DFT (LDA) run on CdRhF6 in R-3, #148, neutral Rh interstitial (Rh_i), 32-atom supercell finished: total spin moment ms of the cell = 0.999 μ_B, maximum atom-resolved spin moment = 0.490 μ_B
rev-vdW-DF2 run on CoSb2O3Br2, Pb substituting for Sb in a sheet, 25% Pb (remark: not the ground state) finished: total spin moment ms of the cell = 7 μ_B, maximum atom-resolved spin moment = 2.676 μ_B